Computed values

Compound & Space group & Functional & Volume [Å³ per atom] \\
\hline
Mg12Zn6Ga & R-3 & DFT (r2SCAN) & 18.8 \\